HSE gives a neutral Ga vacancy in TlSe-type InGaSe2 (space group I4/mcm) (32-atom cell, from the pure elements) (remark: doubtful: it includes the strain energy of another functional's geometry) a defect formation energy of 3.77 eV.
GGA-PBEsol gives a neutral lanthanum vacancy defect (VLa) in lanthanum titanium trioxide (space group P-1) (relative to the pure elements, supercell of 30 atoms) a defect formation energy of 4.29 eV.
r²SCAN predicts that a neutral hydrogen interstitial (H$_{i}$) in LiLuTe$_2$ (space group P-3m1) (relative to the pure elements, supercell of 36 atoms) has a defect formation energy of 1.59 eV.
r²SCAN predicts that a neutral iron vacancy defect (VFe) in Fe$_2$CoSnN (space group P4/mmm) (relative to the pure elements, supercell of 30 atoms) (remark: doubtful) has a defect formation energy of -0.01 eV.
HSE predicts that a neutral gallium vacancy defect (VGa) (site 2 of 2) in InGa$_3$N$_2$As$_2$ (space group Cmm2) (relative to the pure elements, supercell of 32 atoms) (remark: doubtful: it includes the strain energy of another functional's geometry) has a defect formation energy of 1.02 eV.
r²SCAN gives a neutral tellurium vacancy defect (VTe) (next to 1 Cd and 3 Zn) in Cd$_3$Zn$_3$S$_4$Te$_2$ (space group Cm) (relative to the pure elements, supercell of 36 atoms) a defect formation energy of 2.20 eV.
GGA-PBEsol gives neutral gallium on the scandium site (GaSc) (next to 3 C) in Sc$_4$Ga$_2$CN (space group P-3m1) (relative to the pure elements, supercell of 32 atoms) a defect formation energy of 1.66 eV.
vdW-DF2 gives a neutral tantalum vacancy defect (VTa) in Ti$_8$Ta$_2$C$_5$ (space group P-1) (relative to the pure elements, supercell of 30 atoms) (remark: doubtful: it includes the strain energy of another functional's geometry) a defect formation energy of 2.79 eV.